| Crystal | Space group | Case | Theory | Remark | Result |
|---|---|---|---|---|---|
| ordered Mn8Sn0.5Ge0.5 | C2/m, monoclinic | +1.2% uniaxial strain along [010] | HSE06 | - | volume 11.0 A^3/atom |
| Al3In2N4Sb | Imm2, orthorhombic | - | PET-OMat-S (machine-learned potential) | - | volume 15.4 A^3/atom |
| AgRhFe | P4/nmm, tetragonal | - | MACE-MPA-0 (machine-learned potential) | not the ground state | incompressibility 129 GPa |
| CuPtRuTi | Pmmm, orthorhombic | at 6 GPa | r2SCAN+SOC | - | N(E) within ~0.2 eV of EF 0.859 states/eV per atom; average Fermi velocity 2.703 10⁵ m/s |
| Nb3CoNi2Si3 | P3m1 | +1% biaxial strain in the (0001) plane | PBEsol | - | volume 14.9 A^3/atom |
| Pt4W | I4/m, tetragonal | - | PBEsol | without LO-TO splitting | highest Γ-point phonon frequency 179 cm⁻¹ |
| Hg2Cd5Te7 | R3m, rhombohedral | - | PET-OMat-S (machine-learned potential) | - | incompressibility 34 GPa |
| Co2MgCaSi2 | P-3m1, trigonal | - | PBEsol | - | N(E) within ~0.2 eV of EF 0.632 states/eV per atom; degree of spin polarisation around EF -10.45 %; maximum local spin moment 0.245 μB |
| Ge2PbSe2Te2 | C2/m, monoclinic | - | rev-vdW-DF2 | - | D_calc 6.123 g/cm^3; average nearest-neighbour interatomic distance 2.617 angstrom; length of lattice vector a 12.96 angstrom; lattice parameter b 3.516 angstrom; angle between the a and c axes of the conventional cell 119.6 degrees; mean Pb-site bond distance (CN = 6) 3.209 angstrom |
| Hg2Cd2S3Te | P4mm | - | HSE06 | doubtful: it includes the strain energy of another functional's geometry | enthalpy of formation -0.28 eV per atom |
| Co4MnHf5 | P4/mmm, tetragonal | - | PET-OMat-S (machine-learned potential) | - | volume 15.7 A^3/atom |
| TiVO4 | Pmc21 | - | BLYP | - | net magnetization 0.17 μ_B/atom |
| Pb6S2SeTe3 | Pmmm, orthorhombic | +1.5% biaxial strain in the (001) plane | WC | - | calculated band gap 0.00 eV |
| Ag2Pd3 | P4/mmm, tetragonal | +2% biaxial strain in the (001) plane, other dimensions held | HSEsol | - | calculated band gap 0.00 eV |
| Al6CuCo | P-6m2, hexagonal | - | r2SCAN | - | volume 14.4 A^3/atom |
| C40 niobium disilicide | P6222, hexagonal | +3% biaxial strain in the (10-10) plane, other dimensions held | r2SCAN | - | average nearest-neighbour interatomic distance 2.640 angstrom; shortest Nb–neighbor distance in the first coordination shell 2.672 angstrom; maximum distance from Nb to its first-shell neighbors 2.900 angstrom |
| Zn3Cd2STe4 | R3m, rhombohedral | - | PBEsol | - | volume 28.5 A^3/atom |
| Co3Pd2Fe3 | P3m1 | - | SCAN+rVV10 | - | net magnetization 1.82 μ_B/atom |
| SnIn2MgO6 | P-6m2, hexagonal | - | r2SCAN | - | volume 12.7 A^3/atom |
| Ir2Cu3Al3 | P3m1 | - | r2SCAN | - | volume 14.3 A^3/atom |
| TaNb2Al12 | Cm | - | PET-OMat-S (machine-learned potential) | - | Hill-averaged shear modulus GH 34.42 GPa; modulus of elasticity (Hill average) 92.49 GPa; polycrystalline Poisson's ratio ν (Hill average) 0.344; longitudinal sound velocity vl (polycrystalline) 5.680 km/s; aggregate shear-wave velocity VS 2.773 km/s; Debye temperature from elastic constants 360.1 K |
| CaPb2S3 | P-3m1 | - | WC | without LO-TO splitting | highest Γ-point phonon frequency 265 cm⁻¹ |
| SnHgAg2S3Se | Pm, monoclinic | - | SevenNet-0 (machine-learned potential) | - | enthalpy of formation -0.18 eV per atom |
| SnGaO3 | P-31m, trigonal | - | PBEsol | - | wavenumber of the lowest-lying optical phonon at the Brillouin zone centre (negative if imaginary) 113.1 cm⁻¹; average ε∞ 4.599; directionally averaged long-wavelength refractive index 2.144 |
| TiTa3O8 | I-42m, tetragonal | - | PBEsol | - | calculated band gap 0.00 eV |
| NiK4O4 | C2/m, monoclinic | spins alternating (110) planes | r2SCAN | - | net magnetization 0.00 μ_B/atom |
| InHg2Y2 | P4/mbm, tetragonal | -1.5% biaxial strain in the (100) plane | r2SCAN | - | N(E) within ~0.2 eV of EF 0.590 states/eV per atom; total energy per atom referenced to zero strain 3.467 meV/atom; mean biaxial stress (tension positive) -1.474 GPa |
| ZrW4TaN6 | P-6m2, hexagonal | - | HSE06 | - | N(E) within ~0.4 eV of EF 0.327 states/eV per atom |
| Fe2WCSn | P4/mmm, tetragonal | +2% biaxial strain in the (001) plane | mBEEF | - | net magnetization 0.79 μ_B/atom |
| Zr3HfO8 | Pmm2 | - | LDA | - | average electron effective mass 0.77 mₑ |
| Tl2PbSe3 | P-1 | on the lattice of Tl2GeSe3 | SOGGA | - | N(E) within ~0.4 eV of EF 0.270 states/eV per atom |
| Zn2Cd2MgO5 | P1, triclinic | P1 order | r2SCAN0 | - | calculated band gap 2.93 eV |